DFT results

tetragonal CrMn2GeN in P-4m2 | r2SCAN + SOC | magnetic anisotropy constant: -0.23 MJ/m³ | magnetic anisotropy energy: -0.031 meV per magnetic atom
tetragonal MgCo2In5 in P42/m | r2SCAN + SOC | magnetic anisotropy constant: -0.16 MJ/m³ | magnetic anisotropy energy: -0.082 meV per magnetic atom
orthorhombic V2O3F in Cmcm | r2SCAN + SOC | magnetic anisotropy constant: 0.076 MJ/m³ | magnetic anisotropy energy: 0.015 meV per magnetic atom
tetragonal HfCo2Pd in P4/mmm | r2SCAN + SOC | magnetic anisotropy constant: 4.22 MJ/m³ | magnetic anisotropy energy: 0.74 meV per magnetic atom | magnetic anisotropy field: 28 T | magnetic hardness parameter: 6.06 | bound on the energy product: 29 kJ/m³
tetragonal VPd9Au2 in P4/mmm | r2SCAN + SOC | magnetic anisotropy constant: 0.096 MJ/m³ | magnetic anisotropy energy: 0.11 meV per magnetic atom
monoclinic CoRuS4 in P21/c | r2SCAN + SOC | magnetic anisotropy constant: 0.28 MJ/m³ | magnetic anisotropy energy: 0.16 meV per magnetic atom
orthorhombic Sc6Mn2Zn in Immm | r2SCAN + SOC | magnetic anisotropy constant: 0.056 MJ/m³ | magnetic anisotropy energy: 0.033 meV per magnetic atom | magnetic anisotropy field: 0.54 T | magnetic hardness parameter: 1.03 | bound on the energy product: 13 kJ/m³
tetragonal RhPd3Pt2 in P4/mmm | r2SCAN + SOC | magnetic anisotropy constant: 3.82 MJ/m³ | magnetic anisotropy energy: 2.1 meV per magnetic atom | magnetic anisotropy field: 24 T | magnetic hardness parameter: 5.57 | bound on the energy product: 31 kJ/m³